Computed values

[r²SCAN] a regular Si-Si bond with added NH near the interface of SiO2 on Si(001) (model 3), 1.6 Å into the Si from interface 1 (remark: one site in one model; shallow levels aren't counted; a lower structure may be missing): stable charge state throughout the Si band gap = 0.00 e